Task: estimate the B2GP-PLYP-D3(BJ)//ωB97X-D3(BJ) result for the gas-phase dissociative ionization e⁻ + Sn(allyl) → Sn⁺ + allyl + 2 e⁻ (remark: not checked against measurements).
Answer: thermochemical threshold at 0 K 9.17 eV

Task: estimate the scalar-relativistic CCSD(T) result for an isolated neutral Li–O atom pair (energy: CM frame, scattering: classical, potential: repulsive part, state: lowest found) (remark: not checked against measurements).
Answer: momentum-transport cross section for collisions at 100 eV 0.807 Å², momentum-transport cross section for collisions at 300 eV 0.352 Å², momentum-transport cross section for collisions at 1000 eV 0.123 Å² and momentum-transport cross section for collisions at 3000 eV 0.0354 Å²

Task: estimate the r2SCAN-D4//ωB97X-D3(BJ) result for the gas-phase dissociative ionization e⁻ + BH2(tBu) → BH(tBu)⁺ (rearranged) + H + 2 e⁻ (remark: not checked against measurements).
Answer: thermochemical threshold at 0 K 9.98 eV

Q: What does r²SCAN give for the C–vacancy complex (C<sub>Si</sub>–Va<sub>N</sub>) in β-Si<sub>3</sub>N<sub>4</sub> (net charge +1, on the nitrogen lattice site with 3 N–Si bonds of 1.73 Å) (remark: such values missed their lab check)?
A: The initial-state ΔBE(N 1s) vs. defect-free crystal (single atom at r = 1.8 Å from defect center) is 2.30 eV, the N 1s core-electron binding energy shift ΔCEBE referenced to defect-free bulk (initial-state model, mean of 2 atoms at a distance of 1.9 Å from the defect centre) is 2.06 eV, the initial-state ΔBE(N 1s) vs. defect-free crystal (single atom at r = 2.8 Å from defect center) is 0.57 eV, the N 1s core-electron binding energy shift ΔCEBE referenced to defect-free bulk (initial-state model, mean of 2 atoms at a distance of 3.0 Å from the defect centre) is 0.67 eV, the N 1s core-electron binding energy shift ΔCEBE referenced to defect-free bulk (initial-state model, mean of 2 atoms at a distance of 3.1 Å from the defect centre) is 0.47 eV and the N 1s core-electron binding energy shift ΔCEBE referenced to defect-free bulk (initial-state model, mean of 2 atoms at a distance of 3.7 Å from the defect centre) is 0.29 eV.

Q: What does PBE0-D3(BJ) give for the gas-phase reaction Hf(NH2)(NMe2)3 → Hf(NH2)(NMe2)2 + NMe2?
A: The Hf-N bond length to the leaving ligand in the reactant is 2.036 Å, the total Wiberg-Mayer bond order to the leaving ligand is 0.96, the relaxed stretching force constant of the bond being broken is 306 N/m, the Bader fragment charge of the leaving ligand before dissociation is -0.61 e and the electronic bond dissociation energy without fragment relaxation is 403 kJ mol⁻¹.

Q: What does RPBE//rev-vdW-DF2 give for Rh(PF<sub>3</sub>)<sub>3</sub>* → Rh(PF<sub>3</sub>)<sub>2</sub>* + PF<sub>3</sub>* on Al/Rh-terminated RhAl(110)?
A: The barrier height from the adsorbed reactant to the transition state is 0.62 eV.

Task: estimate the HSE06 + Boltzmann transport with a constant relaxation time result for tetragonal YC<sub>2</sub> (space group I4/mmm) (r2SCAN-relaxed structure) (remark: the same calculation in r2SCAN missed its lab check on Hall coefficients for a constant mean free path).
Answer: ordinary R<sub>H</sub> at 295 K (H ∥ a, low-field limit, negative if electron-like) -2.55 ×10⁻¹⁰ m³/C, ordinary Hall coefficient R<sub>0</sub> in the low-field limit (T = 295 K, H ∥ c, negative for electrons) -1.52 ×10⁻¹⁰ m³/C and orientationally averaged weak-field ordinary Hall coefficient at 295 K -2.21 ×10⁻¹⁰ m³/C

Q: What does r2SCAN+rVV10//rev-vdW-DF2 give for CH<sub>3</sub> adsorbed on IrSi(011) with Si termination (axes b < a < c) (cell cross-section 1.57 nm^2) (remark: not checked against measurements; a forced packing, past saturation)?
A: The average chemisorption or physisorption energy per adsorbate at 11.4 per nm², negative if bound is -1.77 eV and the average chemisorption or physisorption energy per adsorbate at 12.1 per nm², negative if bound is -1.63 eV.

Q: What does PBEsol on r2SCAN+rVV10 geometries give for a ferroelectric o-phase (Pca21) Hf<sub>0.5</sub>Zr<sub>0.5</sub>O<sub>2</sub> (001) layer between two grounded W (110) contacts (8 cation layers thick, ordered alloy, bcc W strained to match the film, abrupt interfaces, single domain, polarization relative to cubic fluorite, 1/2 extra F per outermost cation at the top interface, P pointing away from that interface) (remark: not checked against measurements)?
A: The through-thickness electric field in the film (positive along P, negative against it) is 2.3 MV/cm.

Q: What does RPA@PBEsol//r2SCAN+rVV10 give for AlMe3 adsorbed on Si(100)-(2×1), with one NH2 and one H on each dimer, and every NH2 on the same side of the row (molecular adsorbate, areal density 0.85 nm⁻²) (remark: not checked against measurements; counts from the monomer, though the vapour can be largely dimers)?
A: The adsorption energy (negative if bound) is -1.19 eV.

Q: What does PBEsol on HSE06 geometries give for P at the Al position (P<sub>Al</sub>) in AlN (charge -1, spin 1/2, about Cs symmetry, nucleus: N with 4 Al at 1.88 to 1.91 Å, 3.29 Å from the atom with the most spin, mean of 2 alike) (remark: this charge is never the stable one)?
A: The ¹⁴N isotropic hyperfine coupling constant is 3.87 MHz, the axial part b of the ¹⁴N hyperfine interaction (A∥ = a<sub>iso</sub> + 2b) is 0.64 MHz, the ¹⁴N NQCC is -0.15 MHz and the spin-up minus spin-down electron count in the atom's Voronoi cell is 0.017 electrons.

Task: estimate the transition-state theory on optB88-vdW//r2SCAN+rVV10 result for the reaction [C4H10O3P]* + MoOCl4 → Cl* + [C4H10O3P]MoOCl3* at a full inhibitor layer of butylphosphonic acid (bound by BuPO3H2 → PC4H10O3* + ½ H2; 5.4 per nm²), less one molecule per cell, on bare W(110) (1.48 nm² cell, gas at 10 Pa) (remark: not checked against measurements; each molecule is taken to wait as the bound ion; from a constrained structure, not a true saddle; the adsorbed precursor is ionized, so this holds only at about one per cell; the product can fall back, so it assumes a further step that takes 1 s; the reference layer relaxed to a lower form; with estimated vibrations).
Answer: log10 of net reaction events per site per second at 250 °C, disregarding competing reactions -8.0, log10 of net reaction events per site per second at 400 °C, disregarding competing reactions -6.5 and log10 of net reaction events per site per second at 550 °C, disregarding competing reactions -5.6

Task: estimate the LAK on r2SCAN geometries result for an O atom (neighbours Zn at 1.90 Å (which has 3 O), Zn at 2.03 Å (4 O), In at 2.15 Å (3 O), Zn at 2.19 Å (5 O); 2.53 Å from the defect) at an O vacancy (charge +1; the missing O was bonded to 1 In and 3 Zn; nearest metals In at 1.6 Å, Zn at 1.9 Å, Zn at 2.3 Å, Zn at 2.4 Å and Ga at 3.6 Å) in a-InGaZnO<sub>4</sub> (cooling rate 270 K/ps) (remark: not checked against measurements; a learned potential made the glass; this form is never the stable one in HSE06).
Answer: ¹⁷O isotropic hyperfine coupling constant -45.1 MHz, principal value of A(¹⁷O) with the smallest magnitude -30.4 MHz, ¹⁷O hyperfine principal value (intermediate in magnitude) -30.6 MHz and principal ¹⁷O hyperfine coupling constant of largest magnitude -74.3 MHz

Task: estimate the PBE0-D3(BJ) result for gaseous SnMe(NMe2)3.
Answer: permanent electric dipole moment 1.13 D, HOMO level -5.62 eV, theoretical HOMO–LUMO gap 5.24 eV, E<sub>ZPVE</sub> 736.8 kJ mol⁻¹, S°(298 K) 565 J/(mol K) and harmonic frequency of the strongest IR band 2946 1/cm

Task: estimate the PBEsol at r2SCAN's lattice result for Si on C's site next to vanadium (V, which isn't a vacancy) on Si's site in 4H-SiC (space group P63mc) (4H polytype, charge +2, Cs symmetry, local vibrational mode: the 3rd highest of 5, mostly of atoms other than the defect's Si, in a phonon gap) (remark: its lab check passed, but had no case like this).
Answer: ω<sub>harm</sub> 677 1/cm

Q: What does r2SCAN on r2SCAN+rVV10 geometries give for a C atom (in C2F3O2; bonded to 3 F and C) of the adsorbed product of the step OH* + CF3COOH → O2CCF3* + H2O on hydroxylated anatase TiO<sub>2</sub> (001) facet with 4.7 singly coordinated OH groups per nm² (coverage = 0.78/nm2) (remark: the real surface's full reconstruction is left out; the product may have lower forms)?
A: The ground-state Bader charge of C is 1.90 e, the QTAIM charge of C in the presence of the core hole, including the hole's charge is 0.93 e and the ΔN<sub>Bader</sub> of the adsorbate (core-hole state minus ground state, overestimates charge transfer) is 0.16.

Q: What does r2SCAN+rVV10 give for α-PbO2-type TiO2 with 2 Bi for Ti and 1 O vacancy in 12 formula units (lowest arrangement found, stress-free, space group P-1) (remark: not checked against measurements; the α-PbO2-type cell is partly reconstructed; the α-PbO2-type cell's phonons weren't tested)?
A: The shortest lattice parameter is 4.838 Å, the second-largest lattice parameter is 4.889 Å, the longest lattice parameter is 5.439 Å, the volume per f.u. is 32.07 Å3 and the maximum ionic displacement relative to the ideal sites is 1.24 Å.

Q: What does scalar-relativistic r2SCAN give for an isolated neutral Tc–Hf atom pair (most stable electronic state found)?
A: The excitation energy from the lowest to the next electron configuration found at 0.35 Å is 0.02 eV, the excitation energy from the lowest to the next electron configuration found at 0.4 Å is 0.82 eV, the excitation energy from the lowest to the next electron configuration found at 0.45 Å is 0.24 eV, the excitation energy from the lowest to the next electron configuration found at 0.5 Å is 0.08 eV, the excitation energy from the lowest to the next electron configuration found at 0.6 Å is 0.02 eV and the excitation energy from the lowest to the next electron configuration found at 0.7 Å is 0.17 eV.

Task: estimate the PBEsol on r2SCAN geometries result for an extra Ca atom in fluorosilicate glass (SiOF) with 7% F (charge 0, mean over cells' lowest sites) (remark: not checked against measurements; the glass is a bond-switching model).
Answer: insertion energy relative to bulk Ca -0.58 eV and insertion energy relative to an isolated Ca atom -2.69 eV

Task: estimate the PBEsol on r2SCAN+rVV10 geometries result for a shorted capacitor of polar (Pca21) Hf0.5Zr0.5O2 (001) between Mo(110) electrodes (8 cation planes thick, ordered alloy, bcc Mo strained to fit the film, abrupt single-domain model, polarization counted from cubic fluorite, with 1/2 O removed and 1/2 N added for each outermost cation at its top interface, at the top electrode) (remark: the same calculation in r2SCAN+rVV10 missed its lab check; includes any change in the interface's bonding).
Answer: Φ<sub>n</sub>(P away from electrode) − Φ<sub>n</sub>(P toward electrode) 0.14 eV

Q: What does r2SCAN+rVV10 give for tricarbonyl(trimethylenemethane)ruthenium adsorbed on a full inhibitor layer of 3-hexyne (bound by hexyne → C6H9* + ½ H2; 3.4 per nm²) on pristine Co(0001) (simulation cell cross-section 1.47 nm²) (remark: not checked against measurements)?
A: The E<sub>ads</sub> of the molecule (negative = bound) is -0.51 eV.

Task: estimate the TASK result for a Si dangling bond (backed by three N) with added S near the interface of SiO2 on Si3N4 (2.0 Å from interface 1 on the amorphous Si<sub>3</sub>N<sub>4</sub> side) (remark: one site in one model; shallow levels aren't counted; a lower structure may be missing; the passivant also bonds to other atoms).
Answer: stable defect charge at E<sub>F</sub> − E<sub>V</sub> = 0, with E<sub>V</sub> that of a-Si<sub>3</sub>N<sub>4</sub> 1 e and equilibrium charge state at E<sub>F</sub> = E<sub>C</sub> in a-Si<sub>3</sub>N<sub>4</sub> -1 e

Q: What does ωB97M-V//PBE0-D3(BJ) give for the gas-phase reaction RhF → Rh + F (remark: not checked against measurements; spin-orbit coupling is treated only roughly; spin-contaminated; a ground state's spin is unsure; the program warned about an electronic state)?
A: The DH_298 (bond dissociation enthalpy) is 410.7 kJ mol⁻¹, the reaction Gibbs energy, Δ<sub>r</sub>G, at T = 298 K and p = 1 bar is 381 kJ mol⁻¹, the reaction Gibbs energy, Δ<sub>r</sub>G, at T = 500 K and p = 1 bar is 360 kJ mol⁻¹ and the reaction Gibbs energy, Δ<sub>r</sub>G, at T = 700 K and p = 1 bar is 340 kJ mol⁻¹.

Q: What does r2SCAN on HSE06 geometries give for As on C's site next to a vacancy of C in C (space group Fd-3m) (charge 0, spin 1/2, about C2h symmetry, nucleus: C with 4 C at 1.52 to 1.56 Å, 1.52 Å from the atom with the most spin, mean of 4 alike) (remark: in a test radical the isotropic part was over 25% off the all-electron value)?
A: The ¹³C Fermi contact term a is -4.99 MHz and the b(¹³C) (where A∥ = a + 2b) is 1.96 MHz.

Q: What does r2SCAN+rVV10 give for Ca-W co-doped m-Hf<sub>0.5</sub>Zr<sub>0.5</sub>O<sub>2</sub> (P21/c), 6.25 cat% Ca and 6.25 cat% W (zero external stress, random alloy modelled by one Hf<sub>14</sub>Zr<sub>14</sub>Ca<sub>2</sub>W<sub>2</sub>O<sub>64</sub> SQS) (remark: not checked against measurements)?
A: The one third of the trace of the optical dielectric tensor is 4.82.

Task: estimate the DD-PBE0 result for N occupying the oxygen site in amorphous 1:4:1 In-Ga-Zn oxide (remark: a learned potential made the glass; not checked against measurements, and a related check on crystals missed; a single hole may be bound too weakly).
Answer: site-to-site variation (standard deviation) of the +1/0 defect level 0.39 eV, site-to-site variation (standard deviation) of the 0/-1 defect level 0.43 eV, standard deviation over sites of the (+1/0) transition level above the valence band maximum 0.35 eV and standard deviation over sites of the (0/-1) transition level above the valence band maximum 0.38 eV

Task: estimate the r2SCAN+rVV10 result for monoclinic (P21/c) ZrO2 with Co on 9.38% of the cation sites and compensating vacancies on 4.69% of the O sites (stress-free, one quasi-random Zr29Co3O61 cell).
Answer: monoclinic angle 99.0 °, volume per cation 34.74 Å3 and total spin moment of the supercell, FM-initialized 9 μ_B

Task: estimate the transition-state theory on rev-vdW-DF2//r2SCAN+rVV10 result for the reaction SiHCl3(g) → SiCl3* + H* (dissociative adsorption) at the two atoms of one dimer (bare Ge and bare Ge) on Ge(001)-(2×1):H surface, apart from the reacting sites (periodic surface cell, 2.56 nm²) (remark: r2SCAN+rVV10 missed its lab check on barriers).
Answer: log10(rate/s⁻¹) per free site from the gas at 1 Torr, 300 °C -1.4, log10(rate/s⁻¹) per free site from the gas at 1 Torr, 400 °C -1.0, log10(rate/s⁻¹) per free site from the gas at 1 Torr, 500 °C -0.7, base-10 logarithm of the rate constant (s⁻¹) at 300 °C, with the adsorbed state as the initial state 6.8, base-10 logarithm of the rate constant (s⁻¹) at 400 °C, with the adsorbed state as the initial state 7.5 and base-10 logarithm of the rate constant (s⁻¹) at 500 °C, with the adsorbed state as the initial state 8.1

Task: estimate the DD-r2SCAN result for the F–vacancy complex (F<sub>O</sub>–Va<sub>O</sub>) in baddeleyite-type HfO<sub>2</sub> (O sites: CN = 4 to Hf, d<sub>avg</sub> = 2.20 Å, and CN = 3 to Hf, d<sub>avg</sub> = 2.08 Å, M = 1 μB (q = +2), 0 μB (q = +1), metastable at q = +2) (remark: the pair isn't bound at some charges; such values missed their lab check).
Answer: vertical transition energy for radiative electron capture, initial charge state +2 1.63 eV and vertical photoionization energy for electron emission from charge state +1 3.68 eV

Task: estimate the HSE06 on r2SCAN geometries result for a Ga atom (bonded to 4 O at 1.82 to 1.91 Å) in amorphous Ga-Zn oxide (Ga:Zn = 5:1) (defect-free, quenched sample 2) (remark: such values missed their lab check; a learned potential made the glass).
Answer: ⁷¹Ga QCC (C_Q) -19.1 MHz

Q: What does rev-vdW-DF2 give for the band of the antisymmetric N-H stretch of NH2 bonded to Hf and N (one mode per cell) at the reacting site after the step O-HfCl3* + N2H4 → O-HfCl2(NHNH2)* + HCl (earlier: HfCl4 binds at O-H and loses Cl as HCl) on (101)-oriented alpha-cristobalite SiO<sub>2</sub> with 4.9 Q3 Si-OH surface sites per nm² (supercell cross-section 1.6 nm²) (remark: the product may have lower forms)?
A: The mean internuclear distance r of the bonds taking part in the stretch is 1.025 Å.

Task: estimate the ωB97X-D3(BJ) result for gaseous LiI (name: lithium iodide).
Answer: Hirshfeld atomic charge of Li 0.51 e and Hirshfeld atomic charge of I -0.51 e